DFT results

Sr₅Pd₂Sn (Fmmm), neutral Sn interstitial (Snᵢ), 32-atom cell / DFT (LDA) (remark: doubtful: a label or description may not fit the structure that was computed) / density of states within about 0.4 eV of the Fermi level: 0.554 states/eV per atom
Ni₃Fe (P6₃/mmc), Fe-site Mn (Mn_Fe), 1 in 6 / DFT (r2SCAN) / density of states within about 0.4 eV of the Fermi level: 0.606 states/eV per atom / spin polarisation near the Fermi level: -55.35 % / net spin moment of the cell: 32.08 μB / largest spin moment on one atom: 3.642 μB
SrMgIn₂Al (I4̄m2), neutral Al vacancy defect (Vac_Al), 25-atom cell / hybrid DFT (HSE06) / density of states within about 0.4 eV of the Fermi level: 0.336 states/eV per atom
Co₂Zr₃Si₄ (C2/m) / hybrid DFT (HSE06) / density of states within about 0.4 eV of the Fermi level: 0.401 states/eV per atom
Ca₃ZnAl₃Ge₂ (P6̄2m) / LAK / density of states within about 0.4 eV of the Fermi level: 0.288 states/eV per atom
ScIrRh₆ (Fm3̄m), neutral Ir on the Rh site (Ir_Rh), 32-atom cell / r2SCAN+SOC / density of states within about 0.4 eV of the Fermi level: 0.862 states/eV per atom
VIr₈ (I4/mmm) / rev-vdW-DF2 / density of states within about 0.4 eV of the Fermi level: 0.894 states/eV per atom
La₂Ni₉Si (Cmmm) / DFT (PBEsol) / density of states within about 0.4 eV of the Fermi level: 0.937 states/eV per atom